Calculations on a 2D sheet of Sb2Se3 (antimony selenide) (Pnma) (2 layers) with PBE+D3(BJ) yield a cleavage energy of 0.55 J/m².